Calculated properties

Task: estimate the r2SCAN ΔSCF on r2SCAN+rVV10 geometries result for a C atom (bonded to 3 H and O; one of 3 alike) of intact adsorbed SiPh(OMe)3 on clean (110) surface of molybdenum (coverage 0.65 per nm²) (remark: not checked against measurements).
Answer: core-level C 1s binding-energy shift (relative to C bonded to 3 H and O in gaseous SiPh(OMe)3, after adding the adsorbate-free surface's work function) -0.77 eV, initial-state part of the C 1s shift (relative to C bonded to 3 H and O in gaseous SiPh(OMe)3, after adding the adsorbate-free surface's work function) 1.64 eV and final-state (screening) part of the C 1s shift (relative to C bonded to 3 H and O in gaseous SiPh(OMe)3, after adding the adsorbate-free surface's work function) -2.41 eV

Q: What does r2SCAN ΔSCF give for substitutional S paired with substitutional Mg in cubic diamond (carbon) (charge 0, atom: C with 3 C at 1.47 to 1.55 Å and 1 Mg at 1.80 Å, 1.8 Å from the defect) (remark: such values missed their lab check; one k-point can split like atoms by about 0.3 eV)?
A: The ΔE_B(C 1s) relative to the perfect crystal is -2.85 eV, the initial-state C 1s binding-energy shift with respect to the pristine crystal is -2.66 eV and the final-state relaxation contribution to the C 1s BE shift from the perfect-lattice value is -0.19 eV.

Q: What does PBEsol ΔSCF on r2SCAN+rVV10 geometries give for a C atom (in C14H17Ru; bonded to H, 2 C and Ru; one of 5 alike) of the adsorbed product of the step Ru(EtCp)2 → C14H17Ru* + H* (Ru(EtCp)2 dissociates at a C-H bond of an ethyl's CH3) on clean (0001) surface of ruthenium (coverage 0.99 per nm²) (remark: not checked against measurements; the product may have lower forms; the hole is probably overscreened in this small cell; a charge-transfer final state, so the main line may lie higher)?
A: The core-level C 1s binding-energy shift (relative to C bonded to H, 2 C and Ru in gaseous Ru(EtCp)2, the lower in binding energy of 2 such, after adding the adsorbate-free surface's work function) is 0.62 eV.

Q: What does PBEsol ΔSCF on r2SCAN+rVV10 geometries give for a C atom (bonded to 2 H and O, and to O of the surface) of intact adsorbed HCHO on hydroxylated monoclinic HfO2(-111) surface (2.3 terminal OH/nm², 2.3 bridging OH/nm²) (coverage 0.76 per nm²) (remark: not checked against measurements; a bond of the surface opens)?
A: The C 1s core-level shift (CLS) referenced to C coordinated by 2 H and O in gas-phase HCHO is -2.25 eV.

Task: estimate the r2SCAN ΔSCF on r2SCAN+rVV10 geometries result for a C atom (in C10H31N5Ta; bonded to 3 H and N; one of 10 alike) of reacted Ta(NMe2)5 (turned into C10H31N5Ta (with H from the slab, on O)) on α-cristobalite SiO2(101) with 4.9 single silanols per nm² (coverage 0.61 per nm²) (remark: not checked against measurements; other products may be lower).
Answer: C 1s BE shift, ref. C bonded to 3 H and N in gaseous Ta(NMe2)5 0.21 eV and initial-state part of the C 1s shift (relative to C bonded to 3 H and N in gaseous Ta(NMe2)5) 0.79 eV

Task: estimate the HSE06 ΔSCF on r2SCAN+rVV10 geometries result for a C atom (in C8H11O2Si; bonded to H and 2 C; one of 5 alike) of the adsorbed product of the step O-H* + SiPh(OMe)3 → O-SiPh(OMe)2* + MeOH on surface-hydroxylated (0001) α-Al2O3 (areal density of bridging OH = 15.3 nm⁻²) (coverage 0.73 per nm²) (remark: not checked against measurements; the product may have lower forms).
Answer: core-level C 1s binding-energy shift (relative to C bonded to H and 2 C in gaseous SiPh(OMe)3, a mean over 2 such atoms) -0.75 eV

Task: estimate the PBEsol ΔSCF on r2SCAN+rVV10 geometries result for a C atom (in C8H21N3Ta; bonded to 2 H, N and C; one of 2 alike) of the adsorbed product of the step N-Ta(NtBu)(NEt2)2* + NH3 → N-Ta(NtBu)(NH2)(NEt2)* + HNEt2 (earlier: Ta(NtBu)(NEt2)3 binds at N-H and loses NEt2 as HNEt2) on (0001)-oriented β-Si3N4 with surface concentrations of 6.0 × 10¹⁴ NH2/cm² and 6.0 × 10¹⁴ NH/cm² (coverage 0.67 per nm²) (remark: not checked against measurements; the product may have lower forms).
Answer: core-level C 1s binding-energy shift (relative to C bonded to 2 H, N and C in gaseous Ta(NtBu)(NEt2)3, a mean over 6 such atoms) -0.75 eV

Q: What does r2SCAN ΔSCF on HSE06 geometries give for a C atom (bonded to 1 H at 1.08 Å and 3 Si at 1.86 to 1.87 Å; bonded to the added H; 3.9 Å into the 4H-SiC from the interface at the Si face (0001) of 4H-SiC) at a Si vacancy with added 3 H (charge 0; spin moment 1 μB; 3.1 Å into the 4H-SiC from the interface at the Si face (0001) of 4H-SiC) in a stack of 4H-SiC/SiO2 heterostructure formed on the polar faces (remark: atoms' shifts narrowly missed their lab check; one small model of the interface; the mean of any spin-split line)?
A: The C 1s core-level shift relative to the same atom in the defect-free structure is 0.05 eV.

Task: estimate the RPBE ΔSCF on r2SCAN+rVV10 geometries result for a C atom (bonded to O and Co; one of 2 alike) of intact adsorbed Co2(CO)8 on clean (111) surface of copper (coverage 1.14 per nm²) (remark: not checked against measurements; at best metastable, as a reacted form is lower; a charge-transfer final state, so the main line may lie higher).
Answer: core-level C 1s binding-energy shift (relative to C bonded to O and Co in gaseous Co2(CO)8, a mean over 6 such atoms, after adding the adsorbate-free surface's work function) -2.35 eV

Task: estimate the r2SCAN ΔSCF on r2SCAN+rVV10 geometries result for a C atom (bonded to 3 H and N; C-N 1.45 Å; one of 7 alike) of intact adsorbed Hf(NMe2)4 on clean monoclinic ZrO2(-111) slab (coverage 0.75 per nm²) (remark: not checked against measurements).
Answer: C 1s binding-energy shift relative to gas-phase Hf(NMe2)4 (C bonded to 3 H and N), averaged over 8 atoms of this kind -0.57 eV, ΔBE_initial(C 1s) vs. C bonded to 3 H and N in gas-phase Hf(NMe2)4, 8-atom mean 0.38 eV and C 1s core-level shift, final-state (screening) term, referenced to the average over 8 C bound to 3 H and N in gaseous TDMAH -0.95 eV